Simulation summary

PbSi4 (space group Imm2) was studied in r²SCAN, where its calculated density equals 4.544 g/cm³, its mean NN distance equals 2.404 Å, its a-axis lattice constant equals 4.030 Å, its unit-cell parameter b equals 20.30 Å, its unit-cell edge length c equals 5.709 Å and its average distance from the Pb site to its 4 nearest neighbors equals 2.629 Å.
Within r2SCAN+rVV10, Hf2VSe6 (space group P-31m) is found to have a calculated density of 6.871 g/cm³, a mean NN distance of 2.582 Å, an a-axis lattice constant of 6.336 Å, a unit-cell edge length c of 6.129 Å and an average distance from the Hf site to its 6 nearest neighbors of 2.648 Å.
Within MACE-MPA-0 (machine-learned potential), CoAg2Mo (space group Cmcm) is found to have a mean atomic volume of 16 Å³ per atom.
Within HSE06, GaY3Mg2 (space group P-3m1) is found to have a mean atomic volume of 26 Å³ per atom.